Simulation summary

Task: estimate the r2SCAN ΔSCF result for a Ga atom (neighbours O at 1.86, 1.88, 1.91, 1.94 and 2.07 Å; nearest metal Ga at 2.80 Å; 2.57 Å from the defect) at interstitial H (charge +1; as a hydroxyl; nearest metals Ga at 2.5 Å, Ga at 2.6 Å, Ga at 2.6 Å, Ga at 3.2 Å and Ga at 3.3 Å) in amorphous Ga2O3 (remark: not checked against measurements; a learned potential made the glass; without the cell's charged background, about 0.2 eV higher per unit of positive charge).
Answer: core-level Ga 2p binding-energy shift (relative to its element's mean in the defect-free film) 0.14 eV